DFT results

crystal, case, functional, remark, O K-edge XAS peak cross-section (1st of 4 peaks) [Mb], oxygen K-edge photoabsorption cross section at peak 2 of 4 [Mb], O K-edge XANES intensity at the top of peak 3 of 4 (as a cross section) [Mb], absolute height of the 4th of 4 oxygen K-edge XAS peaks [Mb]
am-InGaZnO4, "O atom (neighbours In at 2.05 Å (which has 6 O), In at 2.12 Å (5 O), In at 2.13 Å (6 O)), defect-free quenched configuration #6, spectral broadening 1 eV, measured ZnO peak used as the energy calibration standard", LAK with a full core hole on r2SCAN geometries, not checked against measurements; a learned potential made the glass, 1.06, 0.58, 0.72, 0.42